When gaseous SePh2 (name: diphenylselenium) is calculated with G0W0@ωB97X-D3(BJ)//ωB97X-D3(BJ) (remark: not checked against measurements), the ionisation energy of occupied level 18, counted from the highest, degenerate levels grouped is 21.4 eV, the ionisation energy of occupied level 19, counted from the highest, degenerate levels grouped is 23.6 eV, the ionisation energy of occupied level 20, counted from the highest, degenerate levels grouped is 24.2 eV and the ionisation energy of occupied level 21, counted from the highest, degenerate levels grouped is 26.4 eV.